| Crystal | Space group | Case | Functional | Remark | Result |
|---|---|---|---|---|---|
| hafnium tantalum silicide (HfTaSi) | Ima2, No. 46 | - | DFT (r2SCAN) | without LO-TO splitting | top optical phonon 391 cm⁻¹ |
| ordered SrZn0.5Cd1.5AlSi | C2, No. 5 | - | DFT (r2SCAN) | - | energy of formation -0.3 eV per atom |
| Zr-Ru-Al compound ZrRuAl2 | Cmcm, No. 63 | - | PET-OMat-S (machine-learned potential) | doubtful: the cell is unstable against strain in DFT | bulk modulus 130 GPa |
| BaZnTe2O7 | Ama2 | at 2.5 GPa | hybrid DFT (HSE06) | - | calculated smallest direct gap 3.790 eV |
| TaS (tantalum monosulfide) | Cm, No. 8 | - | hybrid DFT (HSE06) | - | density of states within about 0.2 eV of the Fermi level 0.116 states/eV per atom |
| hafnium niobium molybdenum nitride (HfNb3Mo2N6) | P3m1, No. 156 | - | PET-OMAD-S (machine-learned potential) | - | bulk modulus 299 GPa |
| strontium gallium tin silicide (Sr3Ga2SnSi) | Imm2, No. 44 | +2.25% [001]/[100] shear strain | hybrid DFT (HSE06) | - | lowest optical phonon at the zone centre (negative if imaginary) 58.10 cm⁻¹ |
| Ba-Pd-Zn-Ga compound BaPdZnGa | R3m, No. 160 | - | PET-MAD-S 1.6 (machine-learned potential) | - | energy of formation -0.6 eV per atom |
| ordered AlP0.5As0.5 | P3m1, No. 156 | -1.5% strain applied along the [0001] axis | hybrid DFT (HSE06) | - | calculated smallest direct gap 2.643 eV |
| ordered Hg0.8Cd0.2S | R3m, No. 160 | - | PET-MAD-S 1.6 (machine-learned potential) | - | volume 26 Å³ per atom |
| YTeF | C2/m, No. 12 | - | hybrid DFT (HSE06) | - | calculated band gap 1.1 eV |
| Au2SrGeS2Se2 | C2, No. 5 | fixed SrAg2GeS2Se2 cell | r2SCAN+rVV10 | - | density of states within about 0.2 eV of the Fermi level 0.022 states/eV per atom |
| Fe9SnSi2 | Immm | - | DFT (LDA) | - | density of states within about 0.4 eV of the Fermi level 1.060 states/eV per atom; spin polarisation near the Fermi level 6.87 %; largest spin moment on one atom 2.445 μB |
| ordered RbCl0.25Br0.75 | Pm-3m, No. 221 | under uniaxial strain of +2.4% in the [110] direction, other dimensions fixed | DFT (r2SCAN) | - | lowest optical phonon at the zone centre (negative if imaginary) 32.00 cm⁻¹ |
| SrCrF6 | P312 | - | PBEsol+U | - | lowest optical phonon at the zone centre (negative if imaginary) 28.22 cm⁻¹ |
| AlBa2SbO6 | Fm-3m, No. 225 | - | HISS+SOC | - | calculated smallest direct gap 4.792 eV; shear modulus (Hill average) 108.2 GPa; Young's modulus (Hill average) 270.5 GPa; elastic constant C11 265.2 GPa; elastic constant C12 138.1 GPa; elastic constant C44 154.5 GPa |